Calculated properties

substrate-free HfO2 film with a thickness of 8 cation layers, cut parallel to the (011) plane of the polar Pca21 crystal, polar axis c, with 1 × (NH2⁻ added on the positive face and H⁺ added on the negative face) per 37 Å² cell
functional: r²SCAN+rVV10
remark: not checked against measurements
(d_7,8 − d_bulk)/d_bulk for cation planes numbered from the +P face: -9.8 %

tungsten substituting for indium near the interface of amorphous HfO2 on amorphous In3GaZn2O8, 6.6 Å into the amorphous In3GaZn2O8 from interface 1
functional: HSE06
remark: one site in one model; shallow levels aren't counted
charge state stable throughout the band gap of amorphous In3GaZn2O8: 3 e

amorphous TiO2 surface with an OH density of 4.1 nm⁻², reaction O-H* + Ru(C6H6)(chd) → O-Ru(chd)(C6H6·H)* (Ru(C6H6)(chd) = (benzene)(1,3-cyclohexadiene)ruthenium), 1.46 nm² cell, gas at 10 Pa
functional: transition-state theory on optB88-vdW//r²SCAN+rVV10
remark: r2SCAN+rVV10 missed its lab check on sticking probabilities; a lower path may exist; one patch of a glass that a learned potential made; the product can fall back, so it assumes a further step that takes 1 s; with estimated vibrations
log10 of the net turnover frequency in s⁻¹ at 150 °C, neglecting competing reactions: -3.3
log10 of the net turnover frequency in s⁻¹ at 250 °C, neglecting competing reactions: -5.3
log10 of the net turnover frequency in s⁻¹ at 350 °C, neglecting competing reactions: -7.0
log10 of the net turnover frequency in s⁻¹ at 450 °C, neglecting competing reactions: -8.2

amorphous In-Si-Zn-O (In:Si:Zn = 3:1:2)
functional: r²SCAN
remark: a learned potential made the glass; not checked against measurements
share of linked metal-oxygen polyhedra that share a corner: 78 %
share of linked metal-oxygen polyhedra that share an edge: 21 %
share of linked metal-oxygen polyhedra that share a face: 1 %

N occupying the oxygen site in underdense a-InGaZnO4 (ρ = 5.24 g cm⁻³), charge 0, with N bonded to Ga at 1.93 Å, Ga at 1.94 Å, Zn at 2.03 Å
functional: r²SCAN
remark: a learned potential made the glass
Bader charge on that N atom: -1.14 e

NO* → N* + O* on O-precovered Mo(110) (10.7 O atoms/nm²), 1.12 nm² cell
functional: RPBE//rev-vdW-DF2
remark: the layer has a lower arrangement that the search missed; the barrier may be too high, as the path starts above the reactants' lowest state; the layer rearranges into a higher form than its reference, and a lower one may exist; no saddle was found on the path; the clean surface's value is doubtful
difference in the proposed energy profile's maximum, precovered minus clean surface, with the gas phase as energy zero: 1.23 eV

diamond cubic Si (space group Fd-3m), In on Si's site, charge 0, spin 1/2, about Cs symmetry
functional: r²SCAN on HSE06 geometries
remark: the cell is far too small for this state
sum of In atomic spin populations: 0.05 electrons
sum of Si atomic spin populations: 0.95 electrons

α-cristobalite SiO2(101) with single silanols (one OH per surface Si) at 4.9 per nm², reaction O-AlMe(OiPr)* + H2O → O-Al(OH)(OiPr)* + CH4 (co-reactant's ligand exchange; following O-H* + AlMe2(OiPr) → O-AlMe(OiPr)* + CH4; the grafted Al is bonded to one O and one OH of the surface), 1.63 nm² cell
functional: transition-state theory on ωB97M-V//r²SCAN+rVV10 with a CCSD(T) cluster correction
remark: r2SCAN+rVV10 missed its lab check on barriers; a lower path may exist
log10 of the surface reaction rate constant in s⁻¹, starting from the adsorbed state, at 300 °C: 2.1
log10 of the surface reaction rate constant in s⁻¹, starting from the adsorbed state, at 400 °C: 3.8

Ru(0001)-(2×2) with 0.25 ML of O in hcp sites, surface Ru atom (bonded to 2 H, O and 9 Ru; 1.1 Å below the adsorbate-free surface's top heavy atom) beside reacted SiH4 (split into SiH2 (on Ru) and 2 × H (on Ru)), coverage 0.99 per nm²
functional: PBEsol ΔSCF on r²SCAN+rVV10 geometries
remark: its lab check passed, but had no case like this; other products may be lower
Ru 3d5/2 BE (vs. EF, one-point calibration to experiment): 279.97 eV
Ru 3d5/2 BE shift from the substrate signal: -0.03 eV

gas-phase dissociative electron attachment e⁻ + InCl2(OEt) → InCl2⁻ + OEt
functional: r²SCAN-D4//ωB97X-D3(BJ)
remark: not checked against measurements; a structure keeps a stray imaginary mode
reaction threshold energy from thermochemistry at 0 K: -0.54 eV

PdSi (palladium monosilicide) (space group Pnma), [010](001) slip, between atomic planes 0.88 Å apart, axes b < a < c
functional: PBEsol on r²SCAN geometries
remark: not checked against measurements
unstable stacking-fault energy, also relaxed sideways: 1211 mJ/m²

Hf(NMe2)4 adsorbed on bare cubic TaN(100), distorted, coverage 0.65 per nm², intact
functional: r²SCAN+rVV10
remark: the thin slab distorts; the surface is metastable, as it has a lower form
net charge of the adsorbed species by Bader partitioning: -0.19 e
work function shift upon adsorption: -0.89 eV

Si-terminated fluorite CoSi2(100) with a flat, clean surface, primitive surface cell
functional: LAK + Boltzmann transport
remark: the same calculation in r2SCAN missed its lab check on pure metals; the bare face reconstructs in a wider cell
fraction of drift momentum lost in surface scattering, 1 - p (0 if specular): 0.048
excess resistivity × film thickness per surface, thick-film limit: 0.78 μΩ cm nm
surface diffuseness 1 − p of the unrelaxed structure (0 = fully specular): 0.052
excess resistivity × film thickness per surface, thick-film limit, assuming completely diffuse surface scattering: 16.28 μΩ cm nm

ZnO (P63mc) with F on 1.39% of the O sites (5.9×10²⁰ cm⁻³), periodic array of neutral dopants, at the undoped r2SCAN lattice, no spin-orbit coupling
functional: r²SCAN
remark: not checked against measurements
EF − EC (rigid-band approximation, undoped host at the same electron concentration): 0.869 eV
D(EF) for rigid bands of the pure host at matched electron density: 1.4e+21 per eV per cm³

bilayer of α-In2Se3-type In2S3 (fourfold side down) on α-In2Se3-type In2S3 (fourfold side up) midway between AcBbA BcCaB and AcBbA CaAbC stacking, sites lettered from the bottom, anions in capitals, doped by two symmetric gates, carriers at 300 K, atoms held fixed
functional: rev-vdW-DF2
remark: not checked against measurements
electronic free energy relative to AcBbA BcCaB stacking with 3×10¹³ electrons per cm²: 19.93 meV per unit cell

the reaction Al(N(CH3)2)(MeCp)* → Al(MeCp)* + N(CH3)2* on Al/Sc-terminated Al3Sc(111)
functional: rev-vdW-DF2
aluminum-nitrogen distance in the activated complex (bond being broken): 3.10 Å
magnitude of the TS imaginary frequency with the slab atoms held fixed: 79 cm⁻¹
net QTAIM charge on the adsorbate in the transition state: -0.58 e
zero-point vibrational energy correction to the forward reaction barrier: -0.04 eV

CHNC adsorbed on Ni-terminated δ-Ni2Si(100) (axes b < a < c)
functional: RPBE//rev-vdW-DF2
remark: the same calculation in rev-vdW-DF2 missed its lab check
ΔE_form with CH4, NH3 and H2 gases as the energy reference: 4.84 eV

e + MoO2F → F + MoO2+ + 2e (dissociative ionization, gas phase)
functional: B2GP-PLYP-D3(BJ)//ωB97X-D3(BJ)
remark: not checked against measurements; spin-contaminated
reaction threshold energy from thermochemistry at 0 K: 14.48 eV

the aqueous equilibrium [Sn(OH)6]²⁻ + H4SiO4 ⇌ [Sn(H3SiO4)(OH)5]²⁻ + H2O, ligand, in any protonation state: silicate
functional: PBE0-D3(BJ)/SMD//B3LYP-D4 with no outer waters
remark: not checked against measurements, and ωB97M-V/SMD's mean absolute error on binding constants is 8.1 log units
common logarithm of the reaction equilibrium constant at 25 °C: 6.5

the reactant complex of the gas-phase ligand exchange MoOF4 + SiH(CH3)3 → MoH(O)F3 + SiF(CH3)3, singlet
functional: PBE0-D3(BJ)//ωB97X-D3(BJ)
remark: not checked against measurements
298 K enthalpy referenced to the isolated reactants: -31.4 kJ/mol

clean GaN(11-20), reaction GeH4(g) → GeH3* + H* (dissociative adsorption; GeH3 goes to the Ga atom and H to the N atom) at two bonded surface atoms (bare Ga and bare N), 1.14 nm² cell
functional: transition-state theory on HSE06-D3(BJ)//r²SCAN+rVV10
remark: r2SCAN+rVV10 missed its lab check on barriers
common logarithm of the reaction rate in s⁻¹ per open site under 1 Torr of reactant gas at 700 °C: 2.3
common logarithm of the reaction rate in s⁻¹ per open site under 1 Torr of reactant gas at 900 °C: 2.5
common logarithm of the reaction rate in s⁻¹ per open site under 1 Torr of reactant gas at 1100 °C: 2.7
base-10 logarithm of the forward reaction rate constant (s⁻¹) from the adsorbed complex at 700 °C: 9.0
base-10 logarithm of the forward reaction rate constant (s⁻¹) from the adsorbed complex at 900 °C: 9.6
base-10 logarithm of the forward reaction rate constant (s⁻¹) from the adsorbed complex at 1100 °C: 10.1

monoclinic P21/c ZrO2 with 3.12% cation-site Zn doping and 1.56% of O sites vacant for charge compensation, clamped to the polar phase's (001) plane at -2% biaxial strain, in its own lowest orientation, one quasi-random Zr31ZnO63 cell
functional: LDA
remark: not checked against measurements
computed band gap (counting any defect levels): 3.56 eV

gas-phase reaction HF + Si(NH2)3 → H + SiF(NH2)3, second reactant: a molecular model of a K centre, which is a threefold Si with an unpaired electron; surface modeled: silicon nitride
functional: PBE0-D3(BJ)//ωB97X-D3(BJ)
remark: not checked against measurements
enthalpy of reaction at 298 K: -111.9 kJ/mol

amorphous Al2O3 capacitor with TaN(001) electrodes and 4.8 excess O atoms per nm², O atom (bonded to 3 Al at 1.76 to 1.80 Å; bonded to the added Al; 2.0 Å into the amorphous Al2O3 from the electrode's outer plane) at Al on Ta's site (0.3 Å outside the electrode's outer plane) in a stack
functional: LAK ΔSCF on r²SCAN geometries
remark: atoms' shifts narrowly missed their lab check; one small model of the interface; the stack has a lower, rebuilt form; the shift's zero is unsure by a few tenths of an eV
EB(O 1s) − ⟨EB⟩(O 1s in defect-free amorphous Al2O3, 3–5.5 Å from the metal): 0.47 eV

MFM capacitor at V = 0 (film: Pca21 Hf0.5Zr0.5O2 (001), both electrodes: Au (111)), 8 cation planes thick, ordered alloy, fcc Au strained to fit the film, abrupt single-domain model, polarization counted from cubic fluorite, planes counted from the interface that the polarization points away from
functional: r²SCAN+rVV10
remark: not checked against measurements; an electrode reconstructed
average atoms-in-molecules (AIM) charge per cation in cation layer 7: 2.67 e
average atoms-in-molecules (AIM) charge per cation in cation layer 8: 2.55 e

Si0.5Ge0.5(100)-(2×1), with one H on each dimer atom, surface Si atom (bonded to H, Si and Ge, and to C of the adsorbate; level with the adsorbate-free surface's top heavy atom) beside reacted hexafluorobutadiene (inserted into a surface Ge-Si bond), coverage 0.82 per nm²
functional: r²SCAN ΔSCF on r²SCAN+rVV10 geometries
remark: its lab check passed, but had no case like this; one random arrangement of the alloy; other products may be lower
Si 2p3/2 XPS binding energy referred to the vacuum level of the surface before adsorption and calibrated to a single measured peak: 104.52 eV
Si 2p3/2 BE shift from the substrate signal: 0.57 eV
Si 2p3/2 initial-state shift vs. the substrate line: 0.10 eV
final-state component of the Si 2p3/2 CLS (referenced to the substrate line): 0.47 eV

gas-phase reaction between TiI4 and SiF2 yielding the insertion product Ti(SiF2I)I3
functional: ωB97X-D3(BJ)
remark: the bond is only partly broken in the product
298 K reaction entropy at 1 bar: -150.6 J/(mol K)
zero-point energy correction to the reaction enthalpy: 6.3 kJ/mol

F-loss channel forming NbFCl3⁻ in DEA to gaseous NbF2Cl3
functional: B2GP-PLYP-D3(BJ)//ωB97X-D3(BJ)
remark: not checked against measurements
reaction threshold energy from thermochemistry at 0 K: 2.53 eV

YPtGe (space group Pnma), r2SCAN structure, axes b < a < c
functional: PBEsol + Boltzmann transport with a constant relaxation time
remark: the same calculation in r2SCAN missed its lab check on Hall coefficients for a constant mean free path; a component's sign depends on the scattering that is assumed; so anisotropic that a polycrystal's value can lie far from the mean
ordinary RH (B ∥ a, B → 0, 295 K): 7.38 ×10⁻¹⁰ m³/C
weak-field ordinary Hall coefficient at 295 K with the magnetic field along the b axis: 0.931 ×10⁻¹⁰ m³/C
ordinary Hall resistivity per unit field ρH/B at 295 K for weak B along c (negative for electron-like conduction): 3.56 ×10⁻¹⁰ m³/C
direction-averaged ordinary low-field Hall coefficient RH at 295 K (negative for electrons): 3.96 ×10⁻¹⁰ m³/C

surface reaction cyclo[CH(SiI2)CHCHCHCH](ads) → Cp(ads) + SiI2(ads) on Si-terminated C49-TiSi2(021) (a < c < b setting)
functional: harmonic transition-state theory on rev-vdW-DF2
remark: this method missed its lab check on barriers; an adsorbate has partly split
log10(k_rev/s⁻¹) at 300 °C, per site at unit coverages: 0.3

Ga7Pd3 (space group Im-3m), r2SCAN structure
functional: PBEsol + Boltzmann transport with a constant mean free path
remark: not checked against measurements
Δρ⊥/ρ0 (orbital, averaged over three axes, Bλ = 100 T·nm): 3.4 %
Δρ⊥/ρ0 (orbital, averaged over three axes, Bλ = 1000 T·nm): 63 %
longitudinal orbital MR (three-axis average, field × mean free path = 100 T nm): 2.4 %
longitudinal orbital MR (three-axis average, field × mean free path = 1000 T nm): 37 %

CH3CH(CH3)CH3 adsorbed on the (100) facet of RuAl with Al as the terminating layer
functional: rev-vdW-DF2
remark: this method missed its lab check on binding energies
harmonic free energy of adsorption at 10 Pa and 200 °C: 0.71 eV
harmonic free energy of adsorption at 10 Pa and 300 °C: 0.92 eV
harmonic free energy of adsorption at 10 Pa and 400 °C: 1.13 eV